aqueous [MoO2(HPO4)(H2PO4)(OH)(H2O)]²⁻ ion, distorted octahedral, singlet, ligand bound by 2 phosphoryl O, protonated at phosphoryl O ×3; ligand, in any protonation state: phosphate / B3LYP-D4/C-PCM with no outer waters / bond length r(O-H) at the H bearing the most positive charge 0.972 Å / ZPE 296.2 kJ/mol / number of atoms directly bonded to the molybdenum atom 6
[SbCl5(H2O)](aq), S = 0 state in an octahedral environment / B3LYP-D4/C-PCM with no outer waters / bond length r(O-H) at the H bearing the most positive charge 0.977 Å / ZPE 81.6 kJ/mol / number of atoms directly bonded to the antimony atom 6
aqueous [Cd(C2O4)(H2O)4], octahedral, singlet, ligand bound by 2 carboxyl O; ligand, in any protonation state: oxalate / B3LYP-D4/C-PCM with no outer waters / bond length r(O-H) at the H bearing the most positive charge 0.971 Å / ZPE 318.8 kJ/mol / number of atoms directly bonded to the cadmium atom 6
aqueous [NbO(H3SiO4)(OH)2(H2O)2], distorted octahedral, singlet, ligand bound by 1 O, protonated at O ×3; ligand, in any protonation state: silicate / B3LYP-D4/C-PCM with no outer waters / bond length r(O-H) at the H bearing the most positive charge 0.970 Å / ZPE 330.5 kJ/mol / number of atoms directly bonded to the niobium atom 6
[Ni(C2H8N2)(H2O)4]2+ in water, octahedral, triplet, ligand bound by 2 amine N; ligand, in any protonation state: ethylenediamine / B3LYP-D4/C-PCM with no outer waters / bond length r(O-H) at the H bearing the most positive charge 0.971 Å / ZPE 562.5 kJ/mol / number of atoms directly bonded to the nickel atom 6
[Si(C2H4NO2)(OH)3](aq), trigonal bipyramidal, singlet, ligand bound by 1 amine N and 1 carboxyl O; ligand, in any protonation state: glycinate / B3LYP-D4/C-PCM with no outer waters / bond length r(O-H) at the H bearing the most positive charge 0.969 Å / ZPE 304.7 kJ/mol / number of atoms directly bonded to the silicon atom 5
aqueous [SnCl3(OH)3]²⁻ ion, S = 0 state in an octahedral environment / B3LYP-D4/C-PCM with no outer waters / bond length r(O-H) at the H bearing the most positive charge 0.970 Å / ZPE 107.6 kJ/mol / number of atoms directly bonded to the tin atom 6
[Co(CH3S)(H2O)5]⁺ in aqueous solution, octahedral, quartet, ligand bound by 1 thiol S; ligand, in any protonation state: methanethiolate / B3LYP-D4/C-PCM with no outer waters / bond length r(O-H) at the H bearing the most positive charge 0.970 Å / ZPE 419.7 kJ/mol / number of atoms directly bonded to the cobalt atom 6
[Zn(C2H2N3)(H2O)5]⁺ in aqueous solution, octahedral, singlet, ligand bound by 1 ring N; ligand, in any protonation state: 1,2,3-triazole / B3LYP-D4/C-PCM with no outer waters / bond length r(O-H) at the H bearing the most positive charge 0.971 Å / ZPE 449.3 kJ/mol / number of atoms directly bonded to the zinc atom 6
[Ga(C6H5O2)(H2O)4]2+ in water, octahedral, singlet, ligand bound by 1 phenolic O and 1 phenolic OH, protonated at coordinated phenolic O; ligand, in any protonation state: catecholate / B3LYP-D4/C-PCM with no outer waters / bond length r(O-H) at the H bearing the most positive charge 0.975 Å / ZPE 525.4 kJ/mol / number of atoms directly bonded to the gallium atom 6
[ReO3Cl(OH)(H2O)]⁻ anion in water, dist. oct., spin mult. 1 / B3LYP-D4/C-PCM with no outer waters / bond length r(O-H) at the H bearing the most positive charge 0.972 Å / ZPE 127.7 kJ/mol / number of atoms directly bonded to the rhenium atom 6
aqueous [Sn(H3SiO4)(OH)5]²⁻ ion, octahedral, singlet, ligand bound by 1 O, protonated at O ×3; ligand, in any protonation state: silicate / B3LYP-D4/C-PCM with no outer waters / bond length r(O-H) at the H bearing the most positive charge 0.968 Å / ZPE 294.3 kJ/mol / number of atoms directly bonded to the tin atom 6
[Ru(HO2)(OH)(H2O)4]2+ in water, octahedral, triplet, ligand bound by 1 O, protonated at O; ligand, in any protonation state: peroxide / B3LYP-D4/C-PCM with no outer waters / bond length r(O-H) at the H bearing the most positive charge 0.975 Å / ZPE 352.8 kJ/mol / number of atoms directly bonded to the ruthenium atom 6
[Cr(HO2)2(OH)(H2O)3](aq), octahedral, quartet, ligand bound by 2 O, protonated at O ×2; ligand, in any protonation state: peroxide / B3LYP-D4/C-PCM with no outer waters / bond length r(O-H) at the H bearing the most positive charge 0.971 Å / ZPE 320.7 kJ/mol / number of atoms directly bonded to the chromium atom 6
[Ba(C2O4)(H2O)8](aq), tricapped trigonal prismatic, singlet, ligand bound by 1 carboxyl O; ligand, in any protonation state: oxalate / B3LYP-D4/C-PCM with no outer waters / bond length r(O-H) at the H bearing the most positive charge 0.970 Å / ZPE 559.4 kJ/mol / number of atoms directly bonded to the barium atom 9
[Ge(C2H3O2)(OH)4]⁻ anion in water, trigonal bipyramidal, singlet, ligand bound by 1 carboxyl O; ligand, in any protonation state: acetate / B3LYP-D4/C-PCM with no outer waters / bond length r(O-H) at the H bearing the most positive charge 0.970 Å / ZPE 276.7 kJ/mol / number of atoms directly bonded to the germanium atom 5